Simulation summary

At the r²SCAN level, Cu3Ir3S8 (#166) shows a mean Bader basin volume (Cu) of 12.7 Å³, a mean Bader basin volume (Ir) of 15.1 Å³ and a mean Bader basin volume (S) of 19.3 Å³.
According to r²SCAN, Ni2ZrGe (#63) has an energy of formation of -0.59 eV/atom.
At the r2SCAN+rVV10 level, Rb8CrZr6Br20 (#225) shows a net moment of 0.00 μB/atom.
According to r²SCAN, YCu6O8 (Fm-3m) has an electrons per atom (filled shells, Y 4d) of 1.2, a band centre from the Fermi level (filled shells, Y 4d) of -4.50 eV, an electrons per atom (filled shells, Cu 3d) of 9.2, a band centre from the Fermi level (filled shells, Cu 3d) of -3.04 eV, an electrons per atom (filled shells, O 2p) of 5.1 and a band centre from the Fermi level (filled shells, O 2p) of -4.04 eV.
According to r²SCAN, NaBaLaH6 (#143) has a hole mass (in the ab plane) of 27 m_e and a hole mass (along c) of 0.78 m_e.
At the r2SCAN+rVV10 level, C9H17NO6 (P21) shows a distance to the next valence band of 0.00 eV.
At the r²SCAN level, stannite Ag2ZnSnS4 shows a shear modulus of 18.0 GPa, a Young's modulus of 49.3 GPa, a Poisson ratio of 0.37, a density of 4.78 g/cm³, a hydrostatic bulk modulus of 61.6 GPa and a universal anisotropy index of 1.2. Experimentally, Ag2ZnSnS4 (pirquitasite, I-4) has a density of 4.822 g/cm³ (calculated from X-ray cell, X-ray diffraction).
According to r2SCAN+rVV10, C7H4BClF3KO (#14) has an electrons per atom (filled shells, F 2p) of 5.5 and a band centre from the valence band top (filled shells, F 2p) of -5.40 eV.
At the HSE06 level, Hg2CdTe3 (#9) shows a computed least direct gap of 0.48 eV, a computed band gap with spin-orbit coupling of 0.17 eV and a computed least direct gap with spin-orbit coupling of 0.17 eV.
According to r²SCAN, Sc5MnCu4 (P4/mmm) has a nearest neighbours (Sc–Cu) of 2.79 Å and a nearest neighbours (Sc–Mn) of 2.94 Å.
According to r²SCAN, PdAuGa (#189) has an elastic constant (C11) of 210 GPa, an elastic constant (C12) of 122 GPa, an elastic constant (C13) of 138 GPa, an elastic constant (C33) of 145 GPa and an elastic constant (C44) of 67.8 GPa.
According to r²SCAN, Mg8Au2Al (#44) has a mean Bader charge (Mg) of 1.46 e, a mean Bader charge (Au) of -4.05 e and a mean Bader charge (Al) of -3.55 e.
At the r²SCAN level, Ba2Pt4In3Sn (#115) shows a density of 10.3 g/cm³.
According to r²SCAN, La4RuIr2 (C2/m) has an elastic constant (C11) of 82.8 GPa, an elastic constant (C12) of 57.8 GPa, an elastic constant (C13) of 47.2 GPa, an elastic constant (C22) of 139 GPa, an elastic constant (C23) of 65.6 GPa and an elastic constant (C33) of 87.0 GPa.
According to r²SCAN, K3DyV2O8 (P-3m1) has a mean Bader basin volume (K) of 19.5 Å³, a mean Bader basin volume (Dy) of 13.4 Å³, a mean Bader basin volume (V) of 7.5 Å³ and a mean Bader basin volume (O) of 17.6 Å³.
At the r2SCAN+U level, FrUF6 (#148) shows an energy of formation of -3.66 eV/atom.